DFT results

Formula  Symmetry  Case  Functional  Result
AuGaSnS₄  I-4  -  DFT (PBEsol)  E_form -0.38 eV per atom
Rb₂K₂BeAsP  R3m  uniaxial [11-20] strain of -3%  PET-OMat-S (machine-learned potential)  strain energy 2.383 meV/atom; uniaxial normal stress (compression negative) -0.692 GPa
Al₃Ga₂PAs₄  Imm2  -  PET-OMat-S (machine-learned potential)  E_form -0.44 eV per atom
LaRh₂In₂B  P4/mmm  -  hybrid DFT (HSE06)  mean atomic volume 18.8 Å^3/atom
RbCdAsBr₃Cl₃  P1  -  PET-OMAD-S (machine-learned potential)  E_form -1.06 eV per atom
BeAl2SiN4  I-42m  -  DFT (r2SCAN)  mean atomic volume 9.4 Å^3/atom
ZrHf₂SSe₅  P3m1  uniaxial [11-20] strain of -1%  r²SCAN+rVV10  mean strain normal to the load axis 0.189 %
RhAg₄  I4/m  -  MACE-MPA-0 (machine-learned potential)  elastic stiffness c44 53.67 GPa; frequency of the highest optical mode at Γ in the computed cell 152.7 cm^-1; ν_H 0.340; speed of sound (longitudinal, polycrystalline) 3.816 km/s; shear sound speed (polycrystalline) 1.880 km/s; elastic Debye temperature θ_D 243.8 K